| crystal | system | functional | remark | n-type SBH difference between polarization states (away from minus toward the electrode) [eV] |
|---|---|---|---|---|
| a shorted capacitor of polar (Pca21) Hf0.5Zr0.5O2 (111) between Ru(0001) electrodes | 6 cation planes thick, ordered alloy, hcp Ru strained to fit the film, abrupt single-domain model, polarization counted from cubic fluorite, with Zn in place of all the outermost cations and 1 O removed for each outermost cation at its top interface, at the bottom electrode | RPBE on r²SCAN+rVV10 geometries | the same calculation in r2SCAN+rVV10 missed its lab check; includes any change in the interface's bonding | -0.11 |